In0.0625Ga0.9375As0.6875Sb0.3125/AlAs0.75Sb0.25 on AlAs0.75Sb0.25(110)
functional: HSE06 + spin-orbit coupling
electron barrier from the first layer into the second: 0.276 eV
hole barrier from the first layer into the second: 0.588 eV
computed first layer's gap: 0.759 eV
computed second layer's gap: 1.62 eV

cubic Li (100) deposited on cubic HfMo2 (100)
functional: r²SCAN+rVV10
work of separation: 2.29 J/m²
shortest distance across: 2.71 Å
contact potential: -0.688 eV

hexagonal BN (0001) deposited on rhombohedral KErTe2 (10-14)
functional: r²SCAN+rVV10
work of separation: 0.301 J/m²
shortest distance across: 3.34 Å
interface dipole: -0.311 eV

orthorhombic PtGe2 (101) deposited on hexagonal InGaO3 (10-10), fit 2
functional: r²SCAN+rVV10
shortest distance across: 1.86 Å
interface dipole: 0.269 eV

cubic Na (110) deposited on TiSi2 (001) [Fddd]
functional: r²SCAN+rVV10
work of separation: 0.912 J/m²
shortest distance across: 2.89 Å
contact potential: -0.680 eV

cubic CsH (110) deposited on cubic Si (110)
functional: r²SCAN+rVV10
work of separation: 1.08 J/m²
shortest distance across: 1.53 Å
interface dipole: -3.56 eV

La3Ti on amorphous Al2O3
functional: r²SCAN
remark: a learned potential made the glass
work function of the parted electrode: 2.69 eV

cubic ScAl3 (110) deposited on rhombohedral BaSiF6 (11-20)
functional: r²SCAN+rVV10
remark: this method failed a lab check: work of separation
work of separation: 0.415 J/m²

hexagonal Mg (0001) deposited on monoclinic La2Si2O7 (011)
functional: r²SCAN+rVV10
shortest distance across: 1.99 Å
interface dipole: 2.44 eV

tetragonal Sr4P2O (001)/rhombohedral RbLuO2 (0001) heterointerface
functional: r²SCAN+rVV10 with HSE06 band edges
valence offset (film less substrate): -1.14 eV
conduction offset (film less substrate): -4.41 eV

P-62m CaP(10-10) on Fm-3m CaS(100)
functional: r²SCAN+rVV10 with HSE06 band edges
valence offset (film less substrate): 2.12 eV
conduction offset (film less substrate): -0.247 eV

tetragonal MnPt (110) deposited on cubic ThO2 (110)
functional: r²SCAN+rVV10
remark: this method failed a lab check: work of separation
work of separation: 1.62 J/m²